Simulation summary

1. [Au(C2H3O2)(H2O)](aq), linear, singlet, ligand bound by 1 carboxyl O; ligand, in any protonation state: acetate: B3LYP-D4/C-PCM with 12 explicit outer waters ⟨r(Au–O_carboxyl)⟩ 2.038 angstrom, Au–water bond distance (avg.) 2.058 angstrom, hydrogen-bond number N_HB (donor: solute, acceptor: outer waters) 2, hydrogen-bond number N_HB (donor: outer waters, acceptor: solute) 4